Within DFT-HSE06, NbMoAgAl$_5$ [Pmm2, orthorhombic] is found to have an atomic volume of 15.6 Å3/atom.
Within DFT-HSE06, Sc$_4$RhCo$_2$Cd [R$\bar{3}$m, rhombohedral] is found to have a computed band gap of 0.00 eV.
GaAlTe$_2$ [P$\bar{6}$m2, hexagonal] was studied in PET-OMAD-S+D3(BJ) (machine-learned potential), where its lowest zone-center optical phonon frequency (negative if imaginary) equals 21.34 1/cm.
Within DFT-r2SCAN, an ultrathin sheet of Hf$_3$TiS$_8$ (under an in-plane biaxial strain of -3%) is found to have an energy relative to the unstrained structure of 23.19 meV atom⁻¹ and a mean in-plane stress (σ$_{xx}$ + σ$_{yy}$)/2 (negative in compression) of -3.530 N/m.